Computed values

Task: estimate the r²SCAN result for monoclinic zirconium platinum carbide Zr6Pt2C (space group P21/c).
Answer: electronic density of states at the Fermi level N(EF) 0.62 per eV per atom

Q: What does r²SCAN give for Ba4Ca5 (space group I4/mmm)?
A: The electronic density of states at the Fermi level N(EF) is 1.21 per eV per atom.

Task: estimate the r²SCAN result for orthorhombic FeIr3 intermetallic (space group Cmmm).
Answer: electronic density of states at the Fermi level N(EF) 0.80 per eV per atom

Q: What does r²SCAN give for tetragonal lanthanum copper germanide LaCu2Ge2 (space group P4/nmm)?
A: The electronic density of states at the Fermi level N(EF) is 0.36 per eV per atom.

Q: What does r²SCAN give for orthorhombic Ca2Au3Al2 intermetallic (space group Cmcm)?
A: The electronic density of states at the Fermi level N(EF) is 0.36 per eV per atom.

Q: What does r²SCAN give for TaPtAl (space group I4mm)?
A: The electronic density of states at the Fermi level N(EF) is 0.34 per eV per atom.

Q: What does r2SCAN+rVV10 give for monoclinic Y4SbAsSe2 (space group P2/m)?
A: The electronic density of states at the Fermi level N(EF) is 0.36 per eV per atom.

Q: What does r²SCAN give for orthorhombic PtSi?
A: The electronic density of states at the Fermi level N(EF) is 0.22 per eV per atom.

Task: estimate the r²SCAN result for orthorhombic Sc3Pt2Ga9 intermetallic (space group Immm).
Answer: electronic density of states at the Fermi level N(EF) 0.32 per eV per atom

Task: estimate the r²SCAN result for monoclinic La3Cu4Ag2 intermetallic (space group C2/m).
Answer: electronic density of states at the Fermi level N(EF) 0.63 per eV per atom

Task: estimate the r²SCAN result for triclinic copper silicide Cu13Si2 (space group P-1).
Answer: electronic density of states at the Fermi level N(EF) 0.27 per eV per atom

Task: estimate the r²SCAN result for orthorhombic IrZn2 intermetallic (space group Cmcm).
Answer: electronic density of states at the Fermi level N(EF) 0.20 per eV per atom

Q: What does r²SCAN give for trigonal Nb2Ru4Zn3 intermetallic (space group P-3m1)?
A: The electronic density of states at the Fermi level N(EF) is 0.31 per eV per atom.

Q: What does r²SCAN give for Sc8Co2Ru (space group C2/m)?
A: The electronic density of states at the Fermi level N(EF) is 1.05 per eV per atom.

Q: What does r²SCAN give for tetragonal CaRh2In2 intermetallic (space group P4/mbm)?
A: The electronic density of states at the Fermi level N(EF) is 0.34 per eV per atom.

Task: estimate the r²SCAN result for MnRhPt6 (space group P4/mmm).
Answer: electronic density of states at the Fermi level N(EF) 1.29 per eV per atom

Q: What does r²SCAN give for Ba8NiAu3 (space group C222)?
A: The electronic density of states at the Fermi level N(EF) is 0.74 per eV per atom.

Q: What does r²SCAN give for Y2CuGe6 (space group Amm2)?
A: The electronic density of states at the Fermi level N(EF) is 0.22 per eV per atom.

Q: What does r²SCAN give for tetragonal Mg2TaPt9 intermetallic (space group P4/mmm)?
A: The electronic density of states at the Fermi level N(EF) is 0.73 per eV per atom.

Task: estimate the r²SCAN result for PtGa5 (space group P21/m).
Answer: electronic density of states at the Fermi level N(EF) 0.26 per eV per atom

Q: What does r²SCAN give for tetragonal Cu3In intermetallic (space group I4/mmm)?
A: The electronic density of states at the Fermi level N(EF) is 0.26 per eV per atom.

Q: What does r²SCAN give for Hf4Zr4In3 (space group Immm)?
A: The electronic density of states at the Fermi level N(EF) is 0.63 per eV per atom.

Task: estimate the r²SCAN result for rhombohedral Sc4RhPd2Au intermetallic (space group R-3m).
Answer: electronic density of states at the Fermi level N(EF) 0.59 per eV per atom

Q: What does r²SCAN give for cubic Ti4Ir7Sn6 intermetallic (space group Im-3m)?
A: The electronic density of states at the Fermi level N(EF) is 0.36 per eV per atom.

Task: estimate the r²SCAN result for orthorhombic manganese indium zirconium sulfide MnInZrS3 (space group Cmcm).
Answer: electronic density of states at the Fermi level N(EF) 0.27 per eV per atom

Task: estimate the r²SCAN result for orthorhombic Hf2ZrCoIr2Al3 (space group Amm2).
Answer: electronic density of states at the Fermi level N(EF) 0.48 per eV per atom

Task: estimate the r²SCAN result for CrNi9Cu2 (space group P4/mmm).
Answer: electronic density of states at the Fermi level N(EF) 0.72 per eV per atom

Task: estimate the r²SCAN result for La2RuPt3Si4 (space group P-4m2).
Answer: electronic density of states at the Fermi level N(EF) 0.32 per eV per atom

Q: What does r²SCAN give for cubic potassium boride KB6 (space group Pm-3m)?
A: The electronic density of states at the Fermi level N(EF) is 0.17 per eV per atom.

Q: What does r²SCAN give for MgPdIn4 (space group Cmcm)?
A: The electronic density of states at the Fermi level N(EF) is 0.25 per eV per atom.

Q: What does r2SCAN+rVV10 give for rhombohedral Y8PtAs3Te4 (space group R-3m)?
A: The electronic density of states at the Fermi level N(EF) is 0.39 per eV per atom.

Q: What does r²SCAN give for monoclinic LaAg3Sn2 intermetallic (space group C2/m)?
A: The electronic density of states at the Fermi level N(EF) is 0.29 per eV per atom.